DFT results

r²SCAN predicts that Ca₄ClIN₂ [P6̄m2] (at 4 GPa) (remark: without LO-TO splitting) has a highest-frequency Γ mode without LO–TO splitting of 520 1/cm.

MACE-MPA-0 (machine-learned potential) gives YZrIn [I4mm] (remark: without LO-TO splitting) a highest-frequency Γ mode without LO–TO splitting of 137 1/cm.